Computed values

We ran SG4 on Mo2S2SeTe in No. 8 and found that its mean electronic relative permittivity is 14.34 and its long-wavelength refractive index (mean over directions) is 3.787.
When CsBaSb in No. 129 is calculated with HLE16, the mean electronic relative permittivity is 4.777 and the long-wavelength refractive index (mean over directions) is 2.186.
We ran PBEsol on Ag3SnF7 in No. 8 (remark: doubtful) and found that its mean electronic relative permittivity is 3.482 and its long-wavelength refractive index (mean over directions) is 1.866.
When wolframite-type ScTaO4 in No. 13 (under uniaxial strain of -2% in the [010] direction) is calculated with AK13, the mean electronic relative permittivity is 4.650 and the long-wavelength refractive index (mean over directions) is 2.156.
We ran r²SCAN on LaGaOS2 in Pbcm and found that its mean electronic relative permittivity is 6.252 and its long-wavelength refractive index (mean over directions) is 2.500.
We ran PBEsol on Cs3RbH4Se4 in P1 and found that its mean electronic relative permittivity is 3.199 and its long-wavelength refractive index (mean over directions) is 1.789.
When InGa2AlP4 in No. 82 is calculated with r²SCAN, the mean electronic relative permittivity is 8.898 and the long-wavelength refractive index (mean over directions) is 2.983.
We ran r²SCAN on NaN3 in No. 166 and found that its mean electronic relative permittivity is 2.272, its long-wavelength refractive index (mean over directions) is 1.508 and its birefringence (extraordinary less ordinary index) is 0.404. When it is measured, the electronic permittivity is 2.2, the refractive index is 1.52 (along c) and the size of the birefringence is 0.36 (at 589 nm).
We ran r²SCAN on Rb2PdH4 in No. 136 and found that its mean electronic relative permittivity is 2.703, its long-wavelength refractive index (mean over directions) is 1.644 and its birefringence (extraordinary less ordinary index) is 0.022.
When NaRbBi2Se4 in C2 is calculated with PBEsol (remark: doubtful), the mean electronic relative permittivity is 8.879 and the long-wavelength refractive index (mean over directions) is 2.980.
When MgCdSeTe in No. 9 is calculated with r²SCAN, the mean electronic relative permittivity is 5.656 and the long-wavelength refractive index (mean over directions) is 2.378.
We ran r2SCAN+D3(BJ)-ATM on orthorhombic LaYO3 in No. 62 (biaxially strained by -1.2% in the (001) plane) and found that its mean electronic relative permittivity is 4.261 and its long-wavelength refractive index (mean over directions) is 2.064.
We ran PBEsol on Cs2HgGeSe4 in No. 82 (remark: doubtful) and found that its mean electronic relative permittivity is 6.505 and its long-wavelength refractive index (mean over directions) is 2.551.
We ran SG4 on CsRb2LiF4 in No. 44 and found that its mean electronic relative permittivity is 2.205 and its long-wavelength refractive index (mean over directions) is 1.485.
We ran LDA on SbP3 in R3 (remark: doubtful) and found that its mean electronic relative permittivity is 21.45 and its long-wavelength refractive index (mean over directions) is 4.632.
We ran PBEsol on R-Nb2O5 (under uniaxial strain of -3% in the [001] direction) and found that its mean electronic relative permittivity is 5.800 and its long-wavelength refractive index (mean over directions) is 2.408. Experiment gives unstrained Nb2O5 (B, C2/c) a refractive index of 2.64 (at 632.8 nm).